{"formula": "Ni2MnS3", "sg": "P63/mmc", "xc": "r²SCAN+rVV10", "largest atom-resolved magnetic moment [μ_B]": 4.12, "saturation magnetic polarisation Js [T]": 0.00, "ferromagnetic stabilization energy relative to the lowest competing magnetic order [meV per magnetic atom]": -84}
{"formula": "VCl2", "sg": "#163", "xc": "r²SCAN+rVV10", "largest atom-resolved magnetic moment [μ_B]": 2.40, "saturation magnetic polarisation Js [T]": 0.00, "ferromagnetic stabilization energy relative to the lowest competing magnetic order [meV per magnetic atom]": -113.5}